DFT results

According to PBEsol (partly with r2SCAN force constants) + T-matrix and Boltzmann transport, chromium replacing carbon (CrC) in 4H-SiC in No. 186 (4H host, Cr shifted off the k-type C site on relaxation, akin to an interstitial next to a vacancy, q = +1 with 3 unpaired e⁻, scattering by free electrons and holes ignored, orientation-averaged) (remark: the same calculation in r2SCAN missed its lab check on dopants that give free carriers; the defect's scattering is probably a little low; leaves out scattering by the defect's spin or reorientation; from a small supercell, whose images affect the defect strongly) has a lattice contribution to the thermal conductivity at 300 K with 1 × 10¹⁷ defects per cm³ of 422 W m⁻¹ K⁻¹, a k_L (300 K, defect conc. 1e18 cm⁻³) of 398 W m⁻¹ K⁻¹, a lattice thermal conductivity κ_l (300 K, 1e19 defects/cm³) of 292 W m⁻¹ K⁻¹ and a κ_L at 300 K with 1 × 10²⁰ defects/cm³ of 133 W m⁻¹ K⁻¹.